ZnO (zinc monoxide), Zn vacancy defect complexed with O-site F, charge 0, spin 1/2, about C1 symmetry, nucleus: Zn with 4 O at 1.94 to 2.00 Å, 2.0 Å from the atom with the most spin, the lower in isotropic coupling's size of 2 such; DD-PBE0 on HSE06 geometries; CQ(⁶⁷Zn) 17.0 MHz; spin-up minus spin-down electron count in the atom's Voronoi cell 0.005 electrons